Computed values

Crystal & Space group & Case & Theory & Remark & Result \\
\hline
HfZr3Ti3In & P3m1 & 2 + 2 superlattice & PBEsol & - & DOS within ~0.4 eV of EF 1.141 states/eV per atom \\
Ba2Cd & I4/mmm & - & HSE06 & - & DOS within ~0.4 eV of EF 0.803 states/eV per atom \\
Pd2Pt2NiCu3 & P4mm & 1 + 1 superlattice & PBEsol & - & DOS within ~0.4 eV of EF 0.991 states/eV per atom; spin polarization P close to the Fermi level -20.07 %; largest local magnetic moment (spin contribution) 0.785 μB; magnetocrystalline anisotropy energy (positive for an easy axis) -0.085 meV atom⁻¹; magnetocrystalline anisotropy energy density (positive for an easy axis) -1.042 MJ/m³; orbital moment m_orb of the most strongly magnetic element 0.048 μB \\
W2IrRh & Pmma & 2 + 2 superlattice & r2SCAN & - & DOS within ~0.4 eV of EF 0.638 states/eV per atom \\
Zr6CN & P312 & - & r2SCAN+rVV10 & - & DOS within ~0.4 eV of EF 0.741 states/eV per atom \\
Ni2Pd2Si & Cmmm & 1 + 1 superlattice & WC & - & DOS within ~0.4 eV of EF 0.793 states/eV per atom \\
Fe2PtPdGe2 & P4mm & - & rSCAN & - & DOS within ~0.4 eV of EF 0.590 states/eV per atom; spin polarization P close to the Fermi level -61.02 %; largest local magnetic moment (spin contribution) 2.294 μB \\
AlGa & C2/m & 4 + 4 superlattice & r2SCAN+D3(BJ) & - & DOS within ~0.4 eV of EF 0.339 states/eV per atom \\
Ta2Si & I4/mcm & - & PBEsol+SOC & - & DOS within ~0.4 eV of EF 0.530 states/eV per atom \\
Ti6HfAl & P-6m2 & 1 + 1 superlattice & vdW-DF3-opt1 & - & DOS within ~0.4 eV of EF 1.168 states/eV per atom \\
Mn & Im-3m & - & HSE06 & - & DOS within ~0.4 eV of EF 0.973 states/eV per atom \\
hcp Ag & - & - & LDA & - & DOS within ~0.4 eV of EF 0.270 states/eV per atom \\
FeCoC & P21212 & 2 + 2 superlattice & HSE06 & doubtful: the cell isn't fully relaxed & DOS within ~0.4 eV of EF 0.230 states/eV per atom; spin polarization P close to the Fermi level -30.23 %; largest local magnetic moment (spin contribution) 2.346 μB \\
LaCuAu2 & Cmcm & - & PBEsol & - & DOS within ~0.4 eV of EF 0.462 states/eV per atom \\
Hf2OsIn3 & P63/mmc & - & r2SCAN+SOC & - & DOS within ~0.4 eV of EF 0.577 states/eV per atom \\
MoSi2-type Cr2Al & - & - & HSE06 & - & DOS within ~0.4 eV of EF 0.464 states/eV per atom; GH 134.8 GPa; elastic constant C11 418.8 GPa; elastic constant C12 109.7 GPa; elastic constant C13 125.7 GPa; elastic constant C33 308.8 GPa \\
ordered Ba0.5Ca0.5HgGe & P-3m1 & 1 + 1 superlattice & r2SCAN-L & - & DOS within ~0.4 eV of EF 0.199 states/eV per atom \\
Ta2Te2Se3S3 & Pm & 1 + 1 superlattice & r2SCAN & - & DOS within ~0.4 eV of EF 0.280 states/eV per atom \\
LiYbAg2Sb2 & P-3m1 & - & r2SCAN & doubtful: the average over energy may be far from the value at the Fermi level itself, and can even change the other way & DOS within ~0.4 eV of EF 1.998 states/eV per atom \\
Mn2CoNiSi2 & P21/c & 2 + 2 superlattice & HSE06 & - & DOS within ~0.4 eV of EF 0.288 states/eV per atom; spin polarization P close to the Fermi level -18.88 %; largest local magnetic moment (spin contribution) 3.597 μB \\
CaAuZn & Pnma & - & HSE06 & - & DOS within ~0.4 eV of EF 0.439 states/eV per atom \\
SrIr2B2 & Fddd & - & PBEsol & - & DOS within ~0.4 eV of EF 0.193 states/eV per atom \\
ordered ZrMo0.5W0.5Se4 & Pm & 2 + 2 superlattice & HSE06+D3(BJ) & - & DOS within ~0.4 eV of EF 0.337 states/eV per atom \\
PdPtIn3Ga & Pma2 & 2 + 2 superlattice & r2SCAN & doubtful & DOS within ~0.4 eV of EF 0.359 states/eV per atom \\
HfTaTe2Se2 & Cm & - & r2SCAN & - & DOS within ~0.4 eV of EF 0.431 states/eV per atom \\
Zr2WAu & P4/mmm & - & vdW-DF3-opt1 & - & DOS within ~0.4 eV of EF 0.814 states/eV per atom \\
TiAu2 & P6/mmm & - & PBEsol & - & DOS within ~0.4 eV of EF 0.691 states/eV per atom \\
YInN & P3m1 & 4 + 4 superlattice & mTASK & - & DOS within ~0.4 eV of EF 0.397 states/eV per atom \\
Nb2NiPt & Pmm2 & 1 + 1 superlattice & vdW-DF-cx & - & DOS within ~0.4 eV of EF 0.951 states/eV per atom \\
EuCuSeF & P4/nmm & - & MS-PBEl & - & DOS within ~0.4 eV of EF 1.705 states/eV per atom; spin polarization P close to the Fermi level 99.95 %; largest local magnetic moment (spin contribution) 6.639 μB \\
AgAu & Pm-3m & 1 + 1 superlattice & sX-LDA & - & DOS within ~0.4 eV of EF 0.224 states/eV per atom \\
Ag5Pd5Sn2 & Pmmm & 1 + 1 superlattice & LDA & - & DOS within ~0.4 eV of EF 0.315 states/eV per atom \\